{"compound": "CdSTe2Zn2", "space_group": "I-4m2, tetragonal", "method": "Stillinger-Weber (force field)", "lowest zone-centre optic mode frequency (negative when imaginary) [cm⁻¹]": 71.01}
{"compound": "Mg2Si2Y", "space_group": "P4/mmm, tetragonal", "system": "+1.6% biaxial strain in the (001) plane, other dimensions held", "method": "DFT-r2SCAN", "lowest zone-centre optic mode frequency (negative when imaginary) [cm⁻¹]": 134.7}
{"compound": "AgCdCuSnTe4", "space_group": "I-4, tetragonal", "system": "on the lattice of AgCuZnSnTe4", "method": "MACE-MPA-0 (machine-learned potential)", "lowest zone-centre optic mode frequency (negative when imaginary) [cm⁻¹]": 29.47}
{"compound": "V2Te", "space_group": "I4/mmm", "method": "AM05", "lowest zone-centre optic mode frequency (negative when imaginary) [cm⁻¹]": -63.98}
{"compound": "Au2KNaTe2", "space_group": "P-3m1, trigonal", "method": "DFT-PBEsol", "lowest zone-centre optic mode frequency (negative when imaginary) [cm⁻¹]": 27.81}
{"compound": "Ca2Cl6Sr", "space_group": "P-62m, hexagonal", "system": "on the lattice of Ca2SrBr6", "method": "DFT-r2SCAN", "lowest zone-centre optic mode frequency (negative when imaginary) [cm⁻¹]": -109.2}
{"compound": "AsAu", "space_group": "Cmcm, orthorhombic", "method": "BEEF-vdW", "lowest zone-centre optic mode frequency (negative when imaginary) [cm⁻¹]": 52.64}
{"compound": "Ir5Re", "space_group": "Cmmm, orthorhombic", "system": "-1.5% biaxial strain in the (001) plane", "method": "PET-OMAD-S (machine-learned potential)", "lowest zone-centre optic mode frequency (negative when imaginary) [cm⁻¹]": 108.4}
{"compound": "Au2BrCs3", "space_group": "Immm, orthorhombic", "method": "DFT-HSE06", "lowest zone-centre optic mode frequency (negative when imaginary) [cm⁻¹]": 26.58}
{"compound": "LuPdCuSn", "space_group": "F-43m", "system": "on the lattice of ScPdCuSn", "method": "DFT-r2SCAN", "lowest zone-centre optic mode frequency (negative when imaginary) [cm⁻¹]": 113.0}
{"compound": "BaMg2O3", "space_group": "Immm, orthorhombic", "system": "at 4 GPa", "method": "DFT-r2SCAN", "lowest zone-centre optic mode frequency (negative when imaginary) [cm⁻¹]": 121.3, "average ε∞": 3.549, "directionally averaged long-wavelength refractive index": 1.884}
{"compound": "MoSe4W", "space_group": "Cm, monoclinic", "system": "at 6 GPa", "method": "r2SCAN+D3(BJ)", "lowest zone-centre optic mode frequency (negative when imaginary) [cm⁻¹]": 106.7}
{"compound": "B2CaSe4", "space_group": "Cccm, orthorhombic", "method": "DFT-PBEsol", "lowest zone-centre optic mode frequency (negative when imaginary) [cm⁻¹]": 55.32, "average ε∞": 6.655, "directionally averaged long-wavelength refractive index": 2.580}
{"compound": "Ag2GaY2", "space_group": "Cmmm, orthorhombic", "system": "on the lattice of Y2Cu2Ga", "method": "DFT-HSE06", "lowest zone-centre optic mode frequency (negative when imaginary) [cm⁻¹]": 54.48}
{"compound": "B19 MoRh", "system": "+2.4% uniaxial strain along [010]", "method": "HISS", "lowest zone-centre optic mode frequency (negative when imaginary) [cm⁻¹]": -119.8}
{"compound": "CaMgSb", "space_group": "I4/mmm", "method": "DFT-HSE06", "lowest zone-centre optic mode frequency (negative when imaginary) [cm⁻¹]": 74.72}
{"compound": "Cs2LiScCl6", "space_group": "P-3m1", "method": "DFT-r2SCAN", "lowest zone-centre optic mode frequency (negative when imaginary) [cm⁻¹]": 36.99, "average ε∞": 2.791, "directionally averaged long-wavelength refractive index": 1.671, "optical birefringence (extraordinary minus ordinary)": 0.021}
{"compound": "Cr6O", "space_group": "P-31m, trigonal", "method": "DFT-PBEsol", "lowest zone-centre optic mode frequency (negative when imaginary) [cm⁻¹]": 113.3}
{"compound": "HfTaNi4Si4", "space_group": "Cmmm", "system": "at 20 GPa", "method": "optPBE-vdW", "lowest zone-centre optic mode frequency (negative when imaginary) [cm⁻¹]": 100.2}
{"compound": "AlB2N3", "space_group": "I-4m2, tetragonal", "system": "at 3 GPa", "method": "DFT-r2SCAN", "lowest zone-centre optic mode frequency (negative when imaginary) [cm⁻¹]": 344.9, "average lattice thermal conductivity at room temperature [W/m·K]": 196.0, "κL (⊥ c, 300 K) [W/m·K]": 226.4, "mean phonon thermal conductivity κph at room temperature, excluding phonon-isotope scattering [W/m·K]": 211.1}
{"compound": "Tl2BaSn2Te4", "space_group": "C2/m", "method": "DFT-HSE06", "lowest zone-centre optic mode frequency (negative when imaginary) [cm⁻¹]": 17.85}
{"compound": "Bi2S3", "space_group": "C2/m, monoclinic", "method": "r2SCAN+rVV10", "lowest zone-centre optic mode frequency (negative when imaginary) [cm⁻¹]": 41.28}
{"compound": "Nb2Ta", "space_group": "Cmcm, orthorhombic", "method": "DFT-r2SCAN", "lowest zone-centre optic mode frequency (negative when imaginary) [cm⁻¹]": 92.14}
{"compound": "Ag2ScSn", "space_group": "P4/mmm", "method": "DFT (LDA)", "lowest zone-centre optic mode frequency (negative when imaginary) [cm⁻¹]": 85.21}